DFT results

1. Li2Ba2SbBi (space group P-6m2): PET-OMat-S (machine-learned potential) energy of formation -0.88 eV per atom
2. Pb3SnSe3Te (space group Amm2), Te(Se)^0 (next to 5 Pb and 1 Sn), 32-atom cell, from the pure elements: PET-MAD-S 1.6 (machine-learned potential) defect formation energy 0.24 eV
3. kesterite Cu2ZnSnSe4 (space group I-4), Mo substituting for Cu (site 1 of 2), 1 in 8: PET-OMat-S (machine-learned potential) substitution energy 2.17 eV
4. NiBi2 (space group Pa-3), (110) surface, 9.2 Å film: hybrid DFT (HSE06) density of states within about 0.4 eV of the Fermi level 0.430 states/eV per atom
5. Li2EuGeS4 (space group I-42m), (100) surface, 13.0 Å film: DFT-PBEsol largest spin moment on one atom 6.827 μB
6. (110)-oriented SrV3O8 surface (space group C2/m), 14.0 Å film: DFT (r2SCAN) mean distance to the nearest neighbour 1.755 Å, distance between the film's outermost nuclei 12.10 Å, shortest distance between two atoms 1.597 Å
7. (110)-oriented ordered MgSe0.5Te0.5 surface (space group P4/mmm), 14.3 Å film: DFT (LDA) ionization potential 5.34 eV
8. (0001)-oriented Pd3Zn2Al2 surface (space group R-3m), 20.4 Å film: optB86b-vdW work function 4.48 eV
9. Pt2Cu2Al (space group R-3m), Au(Pt), 1 in 14: N12 density of states within about 0.4 eV of the Fermi level 0.546 states/eV per atom
10. Mg2SiO4 (space group Fddd), (010) surface, 11.6 Å film: hybrid DFT (HSE06) mean distance to the nearest neighbour 1.728 Å, distance between the film's outermost nuclei 11.11 Å, shortest distance between two atoms 1.601 Å
11. Au12CuIn3 (space group Amm2), v(In)^0 (site 2 of 2), 32-atom cell, from the pure elements: vdW-DF3-opt1 (remark: doubtful: it includes the strain energy of another functional's geometry) defect formation energy 1.29 eV
12. ZrTi2N3 (space group I4/mmm): DFT (r2SCAN) lattice constant a 3.102 Å, lattice constant c 13.13 Å